Computed values

When triclinic ScSeCl7 (No. 1) (same cell size and shape as AlSeCl7) is calculated with r2SCAN+D3(BJ) (remark: doubtful), the CBM effective mass is 3.11 m0.
When monoclinic CoTi2S4 (No. 12) is calculated with PBEsol, the formation energy is -1.3 eV atom⁻¹.